Formula & System & Theory & Remark & Result \\
\hline
gaseous AlCl2(NEtMe) & name: dichloro(ethylmethylamido)aluminium & PBE0-D3(BJ)//ωB97X-D3(BJ) & - & ionization energy without geometry relaxation 8.61 eV \\
V_O in amorphous In-Ga-O (In:Ga = 1:1 at. ratio) & realization no. 6 of the 180-atom cell & HSE06 (relaxed in HSE06) + transition-state theory with r2SCAN prefactors & a learned potential made the glass; not checked against measurements & log₁₀(D / cm² s⁻¹) at 100 °C for E_F = E_CBM, including trapping at q = 0 -19.6; log₁₀(D / cm² s⁻¹) at 200 °C for E_F = E_CBM, including trapping at q = 0 -15.5; log₁₀(D / cm² s⁻¹) at 300 °C for E_F = E_CBM, including trapping at q = 0 -12.9; log₁₀(D / cm² s⁻¹) at 400 °C for E_F = E_CBM, including trapping at q = 0 -11.0 \\